Crystal  Space group  Functional  Remark  E_form [eV atom⁻¹]
IrPt3  Pmmm, #47  HSE06  -  0.06
CdPb3S3Se  Pmmm  HSE06  -  -0.56
HfCr2SiC4  P3m1, #156  r2SCAN  -  0.18
ZrTiSi2  Pmc21  r2SCAN+rVV10  -  -0.87
ZrTaAg  P4/nmm, #129  TM  -  -0.04
Ba4Si3O10  I4/mmm, #139  PBEsol  -  -2.72
Sc6In2O  Fm-3m, #225  PBEsol  -  -1.01
Ba2TiTaO6  P4/mmm, #123  HSE06  doubtful: it includes the strain energy of another functional's geometry  -3.11
Y3CuZrS7  P63mc, #186  r2SCAN+SOC  doubtful: it includes the strain energy of another functional's geometry  -1.97
CuSn  P2/m, #10  OFR2  doubtful: it includes the strain energy of another functional's geometry  0.18
La3YPSbBi2  Pm, #6  PET-MAD-S 1.6 (machine-learned potential)  -  -1.42
ordered PdSi0.5Ge0.5S3  Cm, #8  r2SCAN+rVV10  -  -0.60